bare amorphous InGaZnO4 substrate, surface Zn atom (bonded to 3 O, and to F of the adsorbate; 1.6 Å below the adsorbate-free surface's top heavy atom) beside intact adsorbed BF3, θ = 0.86 nm⁻²
functional: r2SCAN ΔSCF on r2SCAN+rVV10 geometries
remark: its lab check passed, but had no case like this; one small patch, and a learned potential made the glass
Zn 2p3/2 relative binding energy (substrate line set to zero): 0.51 eV
Zn 2p3/2 CLS in the initial-state approximation, relative to the substrate peak: 0.11 eV
Zn 2p3/2 final-state shift vs. the substrate line: 0.40 eV